r²SCAN+rVV10 run on CaB2Se4 (Cccm) finished: ΔEf = -0.78 eV atom⁻¹